Computed values

Within DFT-PBEsol, interstitial Fe (Fe_{i}) diffusion in beta-Si3N4 (P63/m, #176) (path: the lowest for long-range travel along one line, charge 0) (remark: not checked against measurements) is found to have a migration barrier of 0.30 eV and a migration volume (positive if pressure raises the barrier) of 2.0 Å³.
Within RPBE on r2SCAN geometries, vacancy-mediated migration of Ni in ZrN (Fm-3m, #225) (on N's site, paired with a vacancy of N) (remark: not checked against measurements; activation energies built on it missed their lab check) is found to have a migration barrier (in all three dimensions) of 2.79 eV and a top of the highest hop in which the guest moves (above the lowest guest-vacancy pair) of 2.48 eV.
Within PBEsol on r2SCAN geometries, interstitial Li (Li_{i}) diffusion in TiSi2 (Fddd, #70) (axes a < b < c) (remark: not checked against measurements) is found to have a migration barrier (along [110]) of 0.50 eV, a migration barrier (in all three dimensions) of 0.67 eV and a solution energy at the highest saddle (against bulk Li) of 2.97 eV.
Vacancy-mediated migration of Cu in TiN (Fm-3m, #225) (on N's site, paired with a vacancy of N) was studied in PBEsol on r2SCAN geometries (remark: not checked against measurements; activation energies built on it missed their lab check), where its migration barrier (in all three dimensions) equals 2.82 eV and its top of the highest hop in which the guest moves (above the lowest guest-vacancy pair) equals 1.92 eV.
Interstitial S (S_{i}) diffusion in ZnGaInO4 (P2/m, #10) (with its cations ordered, path: the lowest for long-range travel along one line, charge +2) was studied in DFT-r2SCAN (remark: not checked against measurements), where its migration barrier equals 1.36 eV.
Within DFT-r2SCAN, Be migration by the interstitial mechanism in wurtzite GaN (P63mc) (path: the lowest for long-range travel within one plane, charge +2) (remark: not checked against measurements) is found to have a migration barrier of 0.82 eV.
Within RPBE, an Y vacancy in YSi (Cmcm, #63) (remark: the same calculation in r2SCAN missed its lab check on diffusion in compounds; a lower path may exist) is found to have a migration barrier (along b) of 2.47 eV and an activation energy of diffusion, formation plus migration (along b, stoichiometric crystal at 300 °C) of 4.39 eV.
Within DFT-r2SCAN, vacancy-mediated migration of Ru in Ti2N (P42/mnm, #136) (on Ti's site, paired with a vacancy of Ti) (remark: not checked against measurements; activation energies built on it missed their lab check) is found to have a migration barrier (in all three dimensions) of 2.78 eV and a top of the highest hop in which the guest moves (above the lowest guest-vacancy pair) of 2.78 eV.
a self-adatom on bcc W(110) (ideal cut) was studied in DFT-PBEsol (remark: the same calculation in r2SCAN missed its lab check), where its migration barrier (along [001]) equals 0.97 eV, its activation energy of diffusion, formation plus migration (along [001]) equals 2.36 eV, its migration barrier (across [001]) equals 0.97 eV and its activation energy of diffusion, formation plus migration (across [001]) equals 2.36 eV.
Interstitial Ru (Ru_{i}) diffusion in NiSi (Pnma, #62) (axes b < a < c) was studied in RPBE on r2SCAN geometries (remark: not checked against measurements), where its migration barrier (along [010]) equals 2.72 eV, its upper bound on the migration barrier (within the (001) plane) equals 3.18 eV, its upper bound on the migration barrier (in all three dimensions) equals 3.18 eV, its solution energy at the highest saddle (against bulk Ru) equals 3.21 eV, its energy of the true interstitial above the lowest form, where it takes a host atom's site equals 1.85 eV and its migration barrier as a true interstitial, never resting on a host atom's site equals 1.72 eV.
A Si vacancy in CaSi (Cmcm, #63) was studied in DFT-PBEsol (remark: the same calculation in r2SCAN missed its lab check on diffusion in compounds), where its migration barrier (along c) equals 0.54 eV and its activation energy of diffusion, formation plus migration (along c, stoichiometric crystal at 300 °C) equals 2.12 eV.
Within DFT-r2SCAN, Zr migration by the interstitial mechanism in 4H-SiC (P63mc) (path: the lowest for long-range travel within one plane, charge +4) (remark: not checked against measurements) is found to have a migration barrier of 1.86 eV, a migration volume (positive if pressure raises the barrier) of -0.8 Å³, a slope of the migration barrier with tensile biaxial strain in the (001) plane of 75 meV/%, a slope of the migration barrier with tensile strain under uniaxial stress along [100] (minimum over orientations) of -15 meV/% and a slope of the migration barrier with tensile strain under uniaxial stress along [100] (maximum over orientations) of 61 meV/%.